DFT results

Crystal  Symmetry  System  Functional  Result
WSiC₂  R3m, rhombohedral  Al_Si, 1 of 7 replaced  r²SCAN  substitution energy -0.25 eV
AlBN₂  Cm, monoclinic  (0 1 0) facet, film thickness 4.0 Å  PBE  electron affinity 3.71 eV